Computed values

With PET-OMat-S (machine-learned potential), we obtain for BiSb3Te6 (C2/m) (C2/m order with 47% unlike pairs) a volume per atom of 33.4 A^3/atom. Calculations on stannite-type CuMn2InSe4 (I-42m) (-0.5% uniaxial strain along [110]) with PBEsol yield a net magnetic moment μ of 0.00 μB/atom. With OFR2, we obtain for NiPO4 (I4_1md) a maximum local spin moment of 0.878 Bohr magnetons. Calculations on copper germanide (Cu5Ge) (C2/m) (-3.6% biaxial strain parallel to (100), zero out-of-plane strain) with r2SCAN yield a ⟨d_NN⟩ of 2.442 Å, a shortest bond length from Cu to its first coordination sphere of 2.429 Å and a longest Cu bond length in the first coordination shell of 2.568 Å.